Computed values

According to PBEsol+SOC, a film with its surfaces parallel to the (001) planes of MgY2Se3 (ca. 9 Å thick, in the ordered crystal's own setting, outermost Y sites occupied by Sc) has a work function of 2.53 eV. At the DFT (PBEsol) level, a neutral V vacancy (site 1 of 5) in V11Fe (space group C2/m) (24-atom cell) shows a N(E) within ~0.4 eV of E_F of 1.350 states/eV per atom. At the HSE06 hybrid DFT level, the point defect Na_V in α-Sr2VO4 (space group I4/mmm) (1 out of 5) shows a N(E) within ~0.4 eV of E_F of 0.051 states/eV per atom, a spin polarization near the Fermi level of 96.54 %, a net spin magnetisation per cell of 1 μB and a maximum local spin moment of 0.222 μB. According to r2SCAN meta-GGA, the point defect Pd_Y (q = 0) in LaYPd2 (space group P4/mmm) (supercell size: 32 atoms) has an average outward displacement of the defect's nearest neighbors of 0.117 angstrom and a largest displacement of a host atom of 0.505 angstrom.